First-principles data

Crystal & Space group & Functional & Remark & Formation enthalpy [eV/atom] & observed \\
\hline
CsRbPtCl₃Br₃ & R3m, no. 160 & AM05 & doubtful: it includes the strain energy of another functional's geometry & -1.14 & - \\
In₃P₂As & P-3m1, no. 164 & r²SCAN & - & -0.11 & - \\
Ru₃Ga intermetallic & P6₃/mmc, no. 194 & LDA & doubtful: it includes the strain energy of another functional's geometry & 0.08 & - \\
Ge2SSe & P21/m & LDA & doubtful: it includes the strain energy of another functional's geometry & -0.28 & - \\
gallium(III) phosphate & I-4, no. 82 & GGA-PBEsol & - & -2.21 & GaPO4 (trigonal, P3121): formation enthalpy -1413 kJ/mol \\
Cd3ZnTeSSe2 & Cm & LDA & - & -0.53 & - \\
PbCdSeS & I-4m2, no. 119 & LDA & - & -0.49 & - \\
Si₃As₄ & P31c, no. 159 & MACE-MPA-0 (machine-learned potential) & - & 0.09 & - \\
tungsten diphosphide & C2/m, no. 12 & MACE-MPA-0 (machine-learned potential) & - & -0.39 & - \\
YAl₃PN₃ & Cm, no. 8 & GGA-PBEsol & - & -1.22 & - \\
Sn₃PtSe₄S₄ & C2/m, no. 12 & GGA-PBE & doubtful: it includes the strain energy of another functional's geometry & -0.36 & - \\
WMoS₂O₂ & Cmmm, no. 65 & GGA-PBE & doubtful: it includes the strain energy of another functional's geometry & -1.05 & - \\
Bi₄AsTe₂Se₂Br & Cm, no. 8 & PBEsol+D3(BJ) & - & -0.30 & - \\
MnP-type PdSi & Pnma & LDA & - & -0.60 & formation enthalpy -54 kJ/mol \\
Sn₂FeTaO₆ (tin iron tantalum oxide) & Fm-3m, no. 225 & GGA-PBEsol & not the ground state & -1.71 & - \\
Hg₃Zn₃TeS₂Se₃ & P31m, no. 157 & GGA-PBE & - & -0.40 & - \\
B27 titanium monosilicide & - & rev-vdW-DF2 & doubtful: it includes the strain energy of another functional's geometry & -0.76 & formation enthalpy -164.6 kJ/mol (298 K) \\
Hf₂Zr₃TaN₆ (hafnium zirconium tantalum nitride) & P3m1, no. 156 & AM05 & doubtful: it includes the strain energy of another functional's geometry & -1.90 & - \\
CuZnSe₂ (copper zinc selenide) & R3m, no. 160 & GGA-PBEsol & - & -0.36 & - \\
HgZnS₂ (mercury zinc sulfide) & P3m1, no. 156 & PBEsol+D3(BJ) & doubtful: it includes the strain energy of another functional's geometry & -0.53 & - \\
gallium monosulfide & R-3m, no. 166 & r²SCAN+D3(BJ) & doubtful: it includes the strain energy of another functional's geometry & -0.81 & GaS (P63/mmc): formation enthalpy -50 kcal/mol (298 K) \\
CsRb₃Cl₂Br₂ & I4/mmm, no. 139 & GGA-PBE & - & -1.92 & - \\
TaNbAsP & Pc, no. 7 & r²SCAN & doubtful: it includes the strain energy of another functional's geometry & -0.87 & - \\
cesium hexabromoselenate(IV) & Fm-3m, no. 225 & PET-MAD-S 1.6 (machine-learned potential) & - & -1.23 & - \\